formula & symmetry & case & method & result \\
\hline
SrRhGa & P4/nmm & -0.75% biaxial strain in the (001) plane & r2SCAN+SOC & density of states within about 0.2 eV of the Fermi level 0.255 states/eV per atom; energy relative to the unstrained cell 1.192 meV/atom; mean in-plane stress, positive in tension -0.945 GPa \\
ordered In$_{0.25}$Ga$_{0.75}$S & Pm & - & DFT (PBEsol) & volume 21 Å³ per atom \\
SbPTeSe$_{2}$ & Cm & with the lattice vectors of SbAsTeSe$_{2}$ & HSE06+D3(BJ) & theoretical band gap 0.2 eV \\
CaTiZnGa & F-43m & - & DFT (PBEsol) & magnetic moment 0.2 μB per atom \\
Ga$_{2}$AlBN$_{4}$ & P$\bar{4}$2m & - & MS2 & formation energy -0.7 eV per atom \\
ZnPbBiSb & Cc & - & hybrid DFT (HSE06) & density of states within about 0.4 eV of the Fermi level 0.104 states/eV per atom \\
sodium hexasulfide (NaS$_{3}$) & Imm2 & - & DFT (r2SCAN) & density 2.126 g/cm³; mean distance to the nearest neighbour 2.221 Å; lattice constant a 3.555 Å; lattice constant b 6.919 Å; lattice constant c 7.567 Å; mean distance from the S site to its first shell of neighbours 1.995 Å \\
Ti$_{2}$AuC & R$\bar{3}$m & - & SOGGA & formation energy -0.7 eV per atom \\